First-principles data

Q: What does PET-OMAD-S (machine-learned potential) give for trigonal Mg$_2$STe (space group P3m1, no. 156)?
A: The B$_0$ is 42 GPa.

Q: What does MACE-MPA-0 (machine-learned potential) give for trigonal Mg$_3$SeTe$_2$ (space group P3m1, no. 156)?
A: The B$_0$ is 41 GPa.

Task: estimate the PET-OMat-S (machine-learned potential) result for Mg3ZnSe4 (space group P-43m) (on the lattice of ZnCd3Se4).
Answer: B$_0$ 33 GPa

Task: estimate the MACE-MPA-0 (machine-learned potential) result for γ-tin nitride.
Answer: B$_0$ 163 GPa
In the lab, Sn3N4 (Fd-3m) shows a bulk modulus of 149 GPa (γ, spinel, equation of state).

Task: estimate the DFT-PBEsol result for hexagonal tungsten digermanide (space group P6$_2$22, no. 180).
Answer: B$_0$ 190 GPa

Q: What does BLYP give for half-Heusler NbFeBi (space group F-43m)?
A: The B$_0$ is 126 GPa.

Q: What does DFT-PBEsol give for B1 scandium antimonide?
A: The B$_0$ is 73 GPa.
As measured, it has a bulk modulus of 58 GPa.

Task: estimate the MACE-MPA-0 (machine-learned potential) result for L12 Pt$_3$Ga (space group Pm-3m, no. 221).
Answer: B$_0$ 212 GPa

Q: What does MACE-MPA-0 (machine-learned potential) give for tetragonal Hg$_3$STe$_2$ (space group I-4m2, no. 119)?
A: The B$_0$ is 38 GPa.

Task: estimate the PET-OMat-S (machine-learned potential) result for NbW4 (space group C2/m).
Answer: B$_0$ 269 GPa

Task: estimate the PET-OMat-S (machine-learned potential) result for monoclinic Fe$_3$Co$_8$Pd (space group P2/m, no. 10).
Answer: B$_0$ 172 GPa

Task: estimate the PET-OMat-S (machine-learned potential) result for L12 MnPt3 (space group Pm-3m).
Answer: B$_0$ 189 GPa

Q: What does MACE-MPA-0 (machine-learned potential) give for monoclinic FeCoB (space group Cm, no. 8)?
A: The B$_0$ is 234 GPa.

Task: estimate the MACE-MPA-0 (machine-learned potential) result for rhombohedral Mg$_2$ZrSiO$_6$ (space group R3, no. 146).
Answer: B$_0$ 141 GPa

Task: estimate the DFT-PBEsol result for trigonal Ag$_2$GaAlO$_4$ (space group P-3m1, no. 164).
Answer: B$_0$ 161 GPa

Q: What does DFT-PBE give for orthorhombic CsCdF2I (space group Pmmm, orthorhombic)?
A: The B$_0$ is 30 GPa.

Task: estimate the PET-OMat-S (machine-learned potential) result for tetragonal WCrO$_6$ (space group P4/mmm, no. 123).
Answer: B$_0$ 141 GPa

Q: What does DFT-PBE give for rock salt indium arsenide (space group Fm-3m, no. 225)?
A: The B$_0$ is 62 GPa.
When it is measured, the bulk modulus is 40.6 GPa (6-coordinate, high-pressure phase).

Task: estimate the MACE-MPA-0 (machine-learned potential) result for rock salt zirconium carbide (space group Fm-3m, no. 225).
Answer: B$_0$ 277 GPa
In the lab, ZrC (Fm-3m) shows a bulk modulus of 206 GPa (298 K).

Task: estimate the DFT (LDA) result for chalcopyrite cadmium tin phosphide (constrained to the CdSnAs$_2$ lattice).
Answer: B$_0$ 39 GPa

Q: What does DFT-PBEsol give for nitratine (sodium nitrate)?
A: The B$_0$ is 30 GPa.
In experiments on it, the bulk modulus is 26.7 GPa.

Q: What does PET-MAD-S 1.6 (machine-learned potential) give for CdMg3STe3 (space group Pmm2)?
A: The B$_0$ is 41 GPa.

Q: What does EAM (force field) give for trigonal Co$_2$Al (space group P-3m1, no. 164)?
A: The B$_0$ is 163 GPa.

Task: estimate the DFT (r2SCAN) result for Al (space group Fm-3m).
Answer: B$_0$ 93 GPa
Experiment gives it a bulk modulus of 72 GPa (fcc, isothermal).

Q: What does PET-MAD-S 1.6 (machine-learned potential) give for Ti2NbCN2 (space group Imm2)?
A: The B$_0$ is 259 GPa.

Q: What does DFT-PBEsol give for SrFI (space group P63/mmc)?
A: The B$_0$ is 41 GPa.

Q: What does CHGNet 0.3.0 (machine-learned potential) give for Ba2VCrO6 (space group P4/mmm)?
A: The B$_0$ is 131 GPa.

Q: What does RPBE give for monoclinic ZrW$_2$Mo (space group P2/m, no. 10)?
A: The B$_0$ is 215 GPa.

Task: estimate the PET-OMat-S (machine-learned potential) result for monoclinic Ti$_3$WSi$_8$ (space group Cm, no. 8).
Answer: B$_0$ 141 GPa

Q: What does SevenNet-0 (machine-learned potential) give for 3C-silicon carbide?
A: The B$_0$ is 206 GPa.
When SiC (F-43m) is measured, the bulk modulus is 224 GPa (β (cubic)).

Task: estimate the DFT (LDA) result for cubic cobalt (space group Fm-3m, no. 225).
Answer: B$_0$ 274 GPa
When it is measured, the bulk modulus is 187 GPa (fcc).

Q: What does DFT-PBEsol give for orthorhombic In$_5$P$_3$As$_2$ (space group Imm2, no. 44)?
A: The B$_0$ is 62 GPa.